Simulation summary

Ta₃Co₄Ag (P3m1) by PBEsol -> net magnetic moment 0.6 μB/atom
PtP₂O₂ (R3̄m) by vdW-DF3-opt2 -> volume 15 Å³/atom
HfNbF₆ (P4/mmm), P4/mmm ordered phase, 33% dissimilar pairs by OFR2 -> volume 17 Å³/atom
Zr₂PbB (R3̄m) by PBEsol+SOC -> formation energy -0.5 eV/atom